Simulation summary

| formula | symmetry | method | result |
|---|---|---|---|
| TiFe2Co | F-43m | r2SCAN | reflectivity at 450 nm 53 %; reflectivity at 550 nm 57 %; reflectivity at 633 nm 54 %; reflectivity at 650 nm 53 % |
| Ca3Au8In | R3m | r2SCAN | NN Au–Au separation 2.78 Å; closest Ca–Au contact distance 3.16 Å; closest Au–In contact distance 3.20 Å |
| C20H18B2N2O12 | P-1 | r2SCAN + SOC | bandgap (r2SCAN, SOC included) 3.17 eV |
| V5Cr6Mn | No. 65 | r2SCAN | net magnetization 0.22 Bohr magnetons per atom |
| ZnGa3 | No. 221 | r2SCAN | zinc 3d density of states at the Fermi energy per eV per zinc atom 0.010; gallium 4s density of states at the Fermi energy per eV per gallium atom 0.10; gallium 4p density of states at the Fermi energy per eV per gallium atom 0.22 |
| ZnRu2O6 | No. 136 | r2SCAN | hydrostatic pressure coefficient of the energy gap -11.3 meV/GPa; theoretical ∂Eg/∂(ln V) 2.35 eV; theoretical volume deformation potential of the minimum direct band gap 2.48 eV; slope of ln(magnetic moment) vs. ln(volume) 0.81; hydrostatic bulk modulus 208 GPa |
| Mg2Pd6P | No. 71 | r2SCAN | spectral width of the hyperbolic regime 0.00 eV; mean imaginary part of the interband dielectric function from 800 to 2500 nm 42 |
| La6Ir2PtAu3 | No. 12 | r2SCAN | ħω_p 3.41 eV; Fermi velocity vF (rms) 4.61 ×10⁵ m/s; ρ0λ product 21.4 ×10⁻¹⁶ Ω m²; min. plasma freq. 3.24 eV; maximum plasma frequency 3.70 eV; best-axis ρλ 18.0 ×10⁻¹⁶ Ω m² |
| BaMnBiF | No. 129 | r2SCAN+rVV10 | Mn quadrupolar coupling magnitude 6.07 MHz; max. NQR freq. (Mn) 1.82 MHz; electric field gradient (EFG) Vzz at bismuth nuclei -5.03 ×10²¹ V/m²; EFG asymmetry (Bi) 0.00; Bi quadrupolar coupling magnitude 51.3 MHz; max. NQR freq. (Bi) 8.55 MHz |
| ordered CaIrGa0.5Al1.5 | No. 8 | r2SCAN | iridium 5d occupation number per atom 8.4; band center ε_5d − EF of occupied Ir states -2.83 eV; gallium 4s occupation number per atom 1.2; band center ε_4s − EF of occupied Ga states -6.62 eV; gallium 4p occupation number per atom 2.4; band center ε_4p − EF of occupied Ga states -2.98 eV |
| C12H15Cl2O4P | No. 4 | r2SCAN+rVV10 | oxygen 2p occupation number per atom 4.7; normalized first moment of the occupied O 2p projected density of states about the VBM -3.50 eV; chlorine 3p occupation number per atom 5.0; normalized first moment of the occupied Cl 3p projected density of states about the VBM -2.87 eV |
| LiClO2 | P42/ncm | HSE06 | theoretical smallest direct gap 4.39 eV; theoretical Eg^SOC 4.38 eV |